Calculated properties

At the DD-PBE0 on HSE06 geometries level, Sc on the Hf site adjacent to W on the Hf site in monoclinic HfO2 (charge -1, spin 1, about C1 symmetry, nucleus: Hf with 7 O at 2.05 to 2.25 Å, 3.41 Å from the atom with the most spin) (remark: hardly checked against measurements for such a metal; the isotropic part lacks core polarization) shows an isotropic ¹⁷⁷Hf hyperfine coupling a of 8.55 MHz and an axial ¹⁷⁷Hf hyperfine coupling b (A∥ = a + 2b) of 0.26 MHz.